DFT results

Task: estimate the DFT-r2SCAN result for Rb3K2LiBi2 (R-3m).
Answer: conduction-band effective mass 0.13 m0

Task: estimate the DFT-PBEsol result for yttrium on the strontium site (Y_Sr) (12-fold site) in Mg₅Sr₂Si₃ (Cmm2) (1 out of 6).
Answer: DOS within ~0.4 eV of E_F 0.366 states/eV per atom

Task: estimate the DFT-PBEsol result for tantalum on the niobium site (Ta_Nb) in AlMn₃Nb₂ (P6₃/mmc) (1 out of 12).
Answer: DOS within ~0.4 eV of E_F 1.164 states/eV per atom, spin polarisation in the vicinity of the Fermi level 39.86 %, total magnetization of the cell 10.44 μ_B and maximum local spin moment 0.721 μ_B

Task: estimate the DFT-r2SCAN result for Bi substituting for Al in Nb2AlC MAX phase (1 in 8).
Answer: unit-cell parameter a 3.129 angstrom, lattice constant c 13.97 angstrom, avg. dopant–NN distance (12 neighbors) 3.030 angstrom and ΔV_atom/V_atom 1.645 %

Task: estimate the MACE-MPA-0 (machine-learned potential) result for Cu substituting for Pd in Pd4NiAlP (P4/mmm) (1 in 16).
Answer: substitution energy E_sub 0.75 eV

Task: estimate the DFT-r2SCAN result for selenium on the sulfur site (Se_S) in InY₃S (Cmcm) (1 out of 6).
Answer: substitution energy E_sub 0.78 eV

Task: estimate the PET-OMAD-S (machine-learned potential) result for MoTi₈Si₃C₃ (Cmcm) (large pair separation).
Answer: pair association energy (negative favors association) 0.137 eV

Q: What does DFT-HSE06 give for Ag₂CaBaTeSF₂ (Imm2)?
A: The cell volume per atom is 21.3 Å³ per atom.

Q: What does N12 give for Sn₃IrMn₂Sc₃ (Amm2)?
A: The E_form is -0.50 eV per atom.

Task: estimate the SCAN+rVV10 result for sulfur on the phosphorus site (S_P) in Ba₂P (Cmce) (1 out of 8).
Answer: DOS within ~0.4 eV of E_F 0.598 states/eV per atom

Task: estimate the PBEsol+DMFT result for iron on the manganese site (Fe_Mn) in Mn₂Sr₃O₇ (I4/mmm) (1 out of 8) (remark: not the ground state).
Answer: largest paramagnetic-state d-shell local moment at long times 3.507 μ_B and largest instantaneous d-shell moment m_inst 3.685 μ_B

Task: estimate the DFT-r2SCAN result for HfBaP₂ (R-3m).
Answer: DOS within ~0.2 eV of E_F 0.126 states/eV per atom

Q: What does DFT-HSE06 give for a (11-20) surface slab of Al₂InNAs₂ (film thickness ~8 Å, plane indexed on the ordered lattice, Sb replacing the outermost As atoms)?
A: The calculated minimum direct energy gap is 1.683 eV.

Q: What does DFT-HSE06 give for germanium on the aluminum site (Ge_Al) in AlCd₂AgS₄ (I-42m) (1 out of 4)?
A: The calculated max. energy gap near E_F is 1.738 eV and the calculated highest occupied to lowest unoccupied eigenvalue gap is 0.000 eV.

Q: What does vdW-DF-C09 give for a (110)-oriented Cr₄W surface (I4/m) (13.7 Å thick layer)?
A: The DOS within ~0.2 eV of E_F is 0.768 states/eV per atom.

Task: estimate the r²SCAN+SOC result for a (100)-oriented Ga₃Ta₅ surface (I4/mcm) (10.2 Å thick layer).
Answer: work function Φ 4.47 eV

Q: What does MACE-MPA-0 (machine-learned potential) give for a neutral sulfur-on-palladium antisite defect (S_Pd) in PdGeS (Pca2₁) (24-atom supercell, referenced to the pure elements)?
A: The E_f is 1.00 eV.

Task: estimate the optPBE-vdW result for TaSi₂ (P3₂12).
Answer: DOS within ~0.4 eV of E_F 0.299 states/eV per atom

Task: estimate the PET-OMat-S (machine-learned potential) result for cobalt on the rhodium site (Co_Rh) in Ga₃Rh₂Sr₂ (C2/m) (1 out of 8).
Answer: substitution energy E_sub 1.25 eV

Task: estimate the DFT-HSE06 result for a (010)-oriented Zn₂Ba₂PAsO surface (Cm) (4.0 Å thick layer).
Answer: ionisation energy 3.58 eV

Task: estimate the DFT-PBEsol result for SrCO₃ (P2₁/m).
Answer: conduction-band effective mass 1.29 m0

Q: What does DFT-HSE06 give for a (10-11)-oriented Zn₂Sr surface (P6/mmm) (14.2 Å thick layer)?
A: The DOS within ~0.2 eV of E_F is 0.707 states/eV per atom.

Q: What does r²SCAN+rVV10 give for Nb2NiGe2 (C2/m)?
A: The E_form is -0.49 eV per atom.

Task: estimate the DFT-HSE06 result for titanium on the tin site (Ti_Sn) in ordered HfSn₀.₅Ge₀.₅O₄ (Cmm2) (1 out of 4).
Answer: substitution energy E_sub -4.59 eV